Computed values

According to r2SCAN+rVV10, KLiZnCl4 [P21/m] has an electron density-of-states effective mass of 0.49 m₀, an effective density of states for electrons at T = 300 K of 8.6e+18 cm^-3, an energy distance from the lowest conduction band to the next of 1.41 eV, a hole effective mass m_h* of 2.3 m₀, a valence band DOS mass of 5.8 m₀ and an effective valence band density of states (300 K) of 3.5e+20 cm^-3. At the r2SCAN level, Zr3Co4Ga2 [C2/m] shows a Zr 4d partial density of states at the Fermi level per eV per Zr atom of 0.68, a Co 3d partial density of states at the Fermi level per eV per Co atom of 0.70, a Ga 4s partial density of states at the Fermi level per eV per Ga atom of 0.016 and a Ga 4p partial density of states at the Fermi level per eV per Ga atom of 0.31. At the r2SCAN+rVV10 level, BaPdSb2 [Cmcm] shows a bulk modulus of 63 GPa. At the r2SCAN+U+rVV10 level, KTlFeBr5 [C2/c] shows an electron density-of-states effective mass of 13 m₀, an effective density of states for electrons at T = 300 K of 1.2e+21 cm^-3, an energy separation to the next conduction band of the same spin of 0.00 eV, a hole effective mass m_h* of 4.5 m₀, a valence band DOS mass of 4.7 m₀ and an effective valence band density of states (300 K) of 2.6e+20 cm^-3.